{"formula": "Al3VZr2", "sg": "R-3m", "case": "under uniaxial strain of +2.4% in the [0001] direction, other dimensions fixed", "xc": "LDA", "density of states within about 0.2 eV of the Fermi level [states/eV per atom]": 1.064, "largest spin moment on one atom [μB]": 0.006, "spin polarisation near the Fermi level [%]": -4.93}
{"formula": "Mo2HfN", "sg": "Cmmm", "xc": "r2SCAN-L", "density of states within about 0.2 eV of the Fermi level [states/eV per atom]": 0.771, "mean Fermi velocity [10⁵ m/s]": 3.486}
{"formula": "NbHfCa2N4", "sg": "P2/m", "xc": "r²SCAN", "density of states within about 0.2 eV of the Fermi level [states/eV per atom]": 0.217}
{"formula": "TiTa2W3", "sg": "Cmm2", "xc": "r2SCAN+SOC", "density of states within about 0.2 eV of the Fermi level [states/eV per atom]": 0.926}
{"formula": "Y3Ru2Ni", "sg": "P4/mmm", "xc": "LDA", "remark": "doubtful", "density of states within about 0.2 eV of the Fermi level [states/eV per atom]": 0.411}
{"formula": "NiCuSb2", "sg": "P-3m1", "xc": "HSE06", "density of states within about 0.2 eV of the Fermi level [states/eV per atom]": 0.303, "mean Fermi velocity [10⁵ m/s]": 8.665}
{"formula": "ZrSiC2", "sg": "Pmn2_1", "xc": "LDA", "density of states within about 0.2 eV of the Fermi level [states/eV per atom]": 0.197}
{"formula": "Ga2NAs", "sg": "P3m1", "case": "ε_biax = -0.5% in the (0001) plane", "xc": "rMS-RPBEl", "density of states within about 0.2 eV of the Fermi level [states/eV per atom]": 0.138, "energy relative to the unstrained cell [meV/atom]": 0.268, "mean in-plane stress, positive in tension [GPa]": -0.620}
{"formula": "NbTi3C4", "sg": "Pmmm", "xc": "r²SCAN", "density of states within about 0.2 eV of the Fermi level [states/eV per atom]": 0.228}
{"formula": "BiSc2As", "sg": "R-3m", "xc": "r2SCAN-L", "density of states within about 0.2 eV of the Fermi level [states/eV per atom]": 0.210, "mean Fermi velocity [10⁵ m/s]": 5.617}
{"formula": "AuPt4", "sg": "R-3m", "xc": "OFR2", "density of states within about 0.2 eV of the Fermi level [states/eV per atom]": 1.446}
{"formula": "CuRh2Y2", "sg": "Immm", "xc": "HSEsol", "density of states within about 0.2 eV of the Fermi level [states/eV per atom]": 0.382}